Simulation summary

| formula | symmetry | functional | result |
|---|---|---|---|
| Ta2WSeS5 | Cm | r2SCAN+rVV10 | interband imaginary permittivity ε″ at 0.5 eV 6.9; interband imaginary permittivity ε″ at 0.75 eV 5.1; interband imaginary permittivity ε″ at 1 eV 3.7; interband imaginary permittivity ε″ at 1.25 eV 1.0; interband imaginary permittivity ε″ at 1.5 eV 0.66; interband imaginary permittivity ε″ at 2 eV 0.92 |
| L12 Co3Pt | - | r²SCAN | elastic constant C11 273 GPa; elastic constant C12 176 GPa; elastic constant C44 163 GPa |